orthorhombic Pt2 W1 [#71], substitutional lead impurity at the tungsten site, 1/9 substitution
functional: N12
energy of substitution: 2.0 eV

tetragonal Al4 Pt3 Ti1 Y2 [#115]
functional: HSE03
N(E) within ~0.4 eV of E_F: 0.584 states/eV per atom

In3Ga4AlN8 [Pm], neutral In interstitial, 32-atom cell, from the pure elements
functional: HSE06 hybrid DFT
remark: doubtful: it includes the strain energy of another functional's geometry
energy of formation: 7.0 eV

WB4 [P63/mmc]
functional: GGA-PBEsol
theoretical band gap: 0.0 eV

monoclinic Mo2 Se6 V1 [#8], 2D form, 1L
functional: r²SCAN+rVV10
remark: doubtful: it includes the strain energy of another functional's geometry
formation energy per atom: -0.7 eV/atom

(100) monoclinic Pt3 Ti2 Zn1 surface [#12], film 8.2 angstroms in thickness
functional: SOGGA
N(E) within ~0.2 eV of E_F: 0.689 states/eV per atom
spin polarization near E_F: 19.48 %
largest local magnetic moment (spin contribution): 0.381 μB

orthorhombic Si2 Ta1 Zr3 [#42], neutral vacant silicon site, cell size N_atoms = 36
functional: r2SCAN meta-GGA
average outward movement of the atoms coordinating the defect site: -0.011 angstrom
largest displacement of a host atom: 0.069 angstrom

(010) orthorhombic Hf3 Ni2 Zn9 surface [#71], film 9.1 angstroms in thickness
functional: GGA-PBEsol
work function Φ: 4.5 eV